bare W(110) surface, Br atom (in Br4Hf; bonded to Hf, and to W of the surface; one of 2 alike) of reacted HfBr4 (split into Br2Hf (on W) and 2 × Br (on W)), surface coverage 0.88 nm⁻²
functional: r2SCAN+rVV10
remark: other products may be lower
bond length Br-Hf: 2.60 Å
bond length Br-W (to the surface): 2.77 Å
height above the adsorbate-free surface's top heavy atom: 2.8 Å

(101)-oriented α-cristobalite SiO₂ with a single-silanol surface concentration of 4.9 × 10¹⁴ cm⁻², Br atom (bonded to Hf; accepting an H bond from O; one of 4 alike) of intact adsorbed HfBr4, surface coverage 0.61 nm⁻²
functional: r2SCAN+rVV10
bond length Br-Hf: 2.57 Å
hydrogen-bond length from H to its acceptor (accepted from O): 2.34 Å
height above the adsorbate-free surface's top heavy atom: 1.2 Å

Si₀.₅Ge₀.₅(100)-(2×1):H with one H per dimer atom, Br atom (bonded to Hf; one of 4 alike) of intact adsorbed HfBr4, surface coverage 0.82 nm⁻²
functional: r2SCAN+rVV10
remark: one random arrangement of the alloy
bond length Br-Hf: 2.47 Å
height above the adsorbate-free surface's top heavy atom: 3.7 Å

bare Ru(0001) surface, Br atom (bonded to Hf, and to 3 Ru of the surface; one of 2 alike) of intact adsorbed HfBr4, surface coverage 0.99 nm⁻²
functional: r2SCAN+rVV10
bond length Br-Hf: 2.83 Å
shortest bond length Br-Ru (to the surface): 2.66 Å
longest bond length Br-Ru (to the surface): 2.80 Å
height above the adsorbate-free surface's top heavy atom: 2.2 Å

β-Si₃N₄(0001) surface with 6.0 NH₂ and 6.0 NH groups per nm², Br atom (bonded to Hf; accepting 2 H bonds from N; one of 4 alike) of intact adsorbed HfBr4, surface coverage 0.67 nm⁻²
functional: r2SCAN+rVV10
bond length Br-Hf: 2.54 Å
shortest hydrogen-bond length from H to its acceptor (accepted from N): 2.60 Å
height above the adsorbate-free surface's top heavy atom: 2.2 Å

hydroxylated (-111) surface of monoclinic HfO₂ with 2.3 terminal and 2.3 bridging OH groups per nm², Br atom (bonded to Hf) of intact adsorbed HfBr4, surface coverage 0.76 nm⁻²
functional: r2SCAN+rVV10
remark: at best metastable, as a reacted form is lower; a bond of the surface opens
bond length Br-Hf: 2.53 Å
height above the adsorbate-free surface's top heavy atom: 2.9 Å

amorphous Al₂O₃ bearing 7.2 OH groups per square nanometer, Br atom (bonded to Hf; one of 3 alike) of intact adsorbed HfBr4, surface coverage 0.90 nm⁻²
functional: r2SCAN+rVV10
remark: one small patch, and a learned potential made the glass; the surface is metastable, as it has a lower form; a bond of the surface opens
bond length Br-Hf: 2.54 Å
height above the adsorbate-free surface's top heavy atom: 2.6 Å